Formula, Space group, Case, Functional, Remark, Formation enthalpy [eV/atom], measured
TaNbPdS6, Cm, -, MS-B86bl, doubtful: it includes the strain energy of another functional's geometry, -0.7, -
Mg3TeSe2, Immm, -, WC, -, -1.2, -
Ta6CoC3S6, C2/m, -, MACE-MPA-0 (machine-learned potential), -, -0.9, -
YC2, C2/m, -, RPA@r2SCAN, doubtful: it includes the strain energy of another functional's geometry, -0.4, YC2 (I4/mmm): formation enthalpy = -26 kcal/mol (298.15 K)
Al3SbAs2, P-3m1, "ordering with P3m1 symmetry, 17% of pairs unlike", SevenNet-0 (machine-learned potential), -, -0.2, -
PdPt3Al8, Pm-3m, -, SevenNet-l3i5 (machine-learned potential), -, -0.9, -
RuNi2Si4, R-3m, -, HSE06, -, -0.4, -
Al3NiRh, P3m1, -, MS0, -, -0.8, -
Mg2LaAu2Ga2, R-3m, -, r2SCAN, -, -0.6, -
VRu2Ga, Pm-3m, -, vdW-DF-cx, doubtful: it includes the strain energy of another functional's geometry, -0.4, -
MnPtPdCu, F-43m, -, AM05, not the ground state; doubtful: it includes the strain energy of another functional's geometry, -0.2, -
Ge8Si7C, R3m, -, PET-OMat-S (machine-learned potential), -, 0.2, -
TiSnTaS6, R3, -, r2SCAN, doubtful: it includes the strain energy of another functional's geometry, -1.0, -
Cu3In2Sb, P4/mmm, -, HSE06, doubtful: it includes the strain energy of another functional's geometry, 0.1, -
Ti2MnIr2PdAl2, P-4m2, -, optB88-vdW, doubtful: it includes the strain energy of another functional's geometry, -0.9, -
Ruddlesden-Popper Sr2TiO4, I4/mmm, -, TM, -, -3.2, formation enthalpy = -2287.4 kJ/mol (298 K)
MnZn6Ga6, C2/m, -, r2SCAN, -, 0.0, -
Sc4CoCu3, P4/mmm, -, vdW-DF2, -, -0.4, -
Ag10Au2In3Bi, Pmmm, -, HSE06, doubtful: it includes the strain energy of another functional's geometry, -0.1, -
InGa4Al2Sb7, R3m, -, PBEsol, -, -0.1, -
CsYS2, R-3m, -, LAK, -, -2.2, -
Zr2Co2Cu, Immm, -, PET-OMat-S (machine-learned potential), -, -0.3, -
Y2Zn2In, P4/mbm, -, PBEsol, -, -0.5, -
ZrSnSe4, Imm2, -, MACE-MPA-0 (machine-learned potential), doubtful: it includes the strain energy of another functional's geometry, -0.8, -
NbPt2, Fd-3m, -, HSE06, -, -0.3, -
InB4N3P2, R3m, -, r2SCAN, -, -0.2, -
InCuO, R-3m, -, r2SCAN, -, -0.5, -
ordered CoNiGe0.5Si0.5, P4mm, -, HSE06, doubtful, -0.2, -
SnZnSSe, P63mc, -, PBEsol, -, -0.4, -
Au2PSe, R-3m, -, PBEsol, -, 0.1, -
NiMn2TiO6, R3, -, HSE06, -, -2.2, -
Pd3Pt3Si8, P2/m, -, WC, doubtful: it includes the strain energy of another functional's geometry, -0.5, -